Compound & Space group & Theory & Hill shear modulus [GPa] & Isotropic Young's modulus in the Voigt–Reuss–Hill (VRH) scheme [GPa] & Γ-point frequency of the computational cell's topmost phonon branch [cm-1] & Total-energy difference E − E(ordered C2) [meV per atom] & Poisson's ratio from the Hill-averaged bulk and shear moduli & Longitudinal wave velocity of the polycrystalline aggregate [km s⁻¹] \\
\hline
orthorhombic Ca$_{2}$FeRu$_{3}$Si$_{2}$P$_{2}$ & Iba2 & PET-OMat-S (machine-learned potential) & 75.40 & 184.7 & 415.2 & -0.327 & 0.225 & 6.089 \\